When AuGaSiF6 [P21/c] is calculated with DFT (r2SCAN), the net moment is 0.00 μB/atom.

We ran DFT (r2SCAN) on Sr3La2As4 (strontium lanthanum arsenide) [#12] and found that its net moment is 0.00 μB/atom.

We ran r2SCAN+rVV10 on the Li-Zn-In-Bi compound LiZnIn3Bi4 [#160] and found that its net moment is 0.00 μB/atom.

When Nb3N2 [P63/mcm] is calculated with DFT (r2SCAN), the net moment is 0.00 μB/atom.